Calculated properties

TmRhIn (P-62m) | DFT-r2SCAN | optical absorption per unit volume of a small spherical particle in water between 400 and 700 nm: 18 μm²/μm³ | optical absorption per unit volume of a small spherical particle in water between 700 and 1350 nm: 6.1 μm²/μm³
BaAg8Zn4 (No. 139) | DFT-r2SCAN | smallest zinc–zinc separation d_min: 2.63 angstrom | Ag–Zn nearest-neighbor distance: 2.73 angstrom | smallest silver–silver separation d_min: 2.82 angstrom | Ba–Ag nearest-neighbor distance: 3.36 angstrom
Ni2SbO3 (No. 2) | r2SCAN+U shifted to the HSE06 gap | RI at 589 nm (vibration direction 29° from b): 2.75 | refractive index (589 nm, 22° from c): 2.99 | principal refractive index at 589 nm (30° from a): 3.43
Ti8Ga2C3N3 (No. 164) | DFT-r2SCAN | carbon 2p occupation number per atom: 3.3 | occupied C 2p band center relative to the Fermi level: -3.35 eV | nitrogen 2p occupation number per atom: 4.2 | occupied N 2p band center relative to the Fermi level: -5.52 eV
ZnHf4N2S (P-6m2) | DFT-r2SCAN | second-order elastic constant C11: 307 GPa | second-order elastic constant C12: 110 GPa | second-order elastic constant C13: 110 GPa | second-order elastic constant C33: 281 GPa | second-order elastic constant C44: 125 GPa
Pd6CuZn2 (Fmmm) | DFT-r2SCAN | mean Pd Bader volume: 15.8 Å^3 | mean Cu Bader volume: 10.9 Å^3 | mean Zn Bader volume: 10.6 Å^3
Pr4O4(AsO4)Br (No. 84) | DFT-r2SCAN | oxygen 2p occupation number per atom: 4.9 | O 2p-band center vs. VBM (occupied states): -1.62 eV | bromine 4p occupation number per atom: 5.5 | Br 4p-band center vs. VBM (occupied states): -1.33 eV
Sr3Pd2As4 (No. 12) | DFT-r2SCAN | second-order elastic constant C46: -3.7 GPa
pyrargyrite Ag3SbS3 (R3c) | r2SCAN+rVV10 | mean Ag Bader volume: 20.3 Å^3 | mean Sb Bader volume: 23.5 Å^3 | mean S Bader volume: 23.0 Å^3
Pt7AlSi2 (No. 139) | DFT-r2SCAN | second-order elastic constant C11: 320 GPa | second-order elastic constant C12: 212 GPa | second-order elastic constant C13: 180 GPa | second-order elastic constant C33: 333 GPa | second-order elastic constant C44: 69.8 GPa | second-order elastic constant C66: 136 GPa
Rb2TeI2Br4 (No. 139) | r2SCAN+rVV10 | VB1–VB2 splitting: 0.77 eV
Sr2CaMg3Sn4 (No. 115) | DFT-r2SCAN | density of states at the Fermi level: 0.29 per eV per atom